First-principles data

hollandite-type KCr4O8 by PBEsol+DMFT at 600 K, paramagnetic => ratio of the DMFT effective mass to the band mass 5.6, DMFT electronic specific heat coefficient per formula unit 110.1 mJ/(mol K²), highest DMFT-calculated instantaneous local moment along the quantization axis 2.52 μ_B, largest long-lived local moment along one axis in paramagnetic DMFT 2.2 μ_B, DMFT gap in the paramagnetic phase 0.0 eV
RhBe4Ge (space group F-43m, #216) by r2SCAN => calculated band gap Eg 0.00 eV
CoO2 (space group I4/m) by r2SCAN => max. atomic moment 0.65 μ_B, Js 0.00 T, E(lowest non-FM order) − E(FM) -2.8 meV per magnetic atom
FeRhSb (space group F-43m, #216) by PBE => mass per unit volume 8.36 g/cm^3, formation energy with respect to competing phases 212 meV per atom, E_coh per atom 4.54 eV per atom, Fermi-level density of states 1.09 per eV per atom
Y3BiSe2S4 (space group P21/m, #11) by r2SCAN+D4 => volume per atom 28.3 Å3/atom
Cs3Mn2F9 (space group Cm) by r2SCAN+U+rVV10 => heat of formation -2.95 eV per atom
BeAlAsTe (space group Pmn21, #31) by HSE06 => calculated band gap Eg 2.42 eV
Tl2IBr (space group R-3m) by a fit to the RPA's screening (on r2SCAN's bands) => inverse screening radius 1.10 Å⁻¹
CaC2-type LaC2 by r2SCAN => shear elastic modulus 39 GPa, elastic modulus (E) 102 GPa
FeBrCl2 (space group C2/m, #12) by r2SCAN+rVV10 => volume per atom 24.3 Å3/atom
LuRuO4 (space group Pca21, #29) by r2SCAN => heat of formation -2.21 eV per atom
KAlSiS4 (space group I-4, #82) by PBE => mass per unit volume 2.05 g/cm^3, formation energy with respect to competing phases 6 meV per atom, E_coh per atom 4.02 eV per atom